Simulation summary

orthorhombic Y2Ga6As7N (No. 38) / DFT-PBEsol (remark: doubtful: the cell and its end members may not have kept one structure) / YGa3N4–YGa3As4 mixing energy (Pmm2 endmembers as reference) 56.60 meV/atom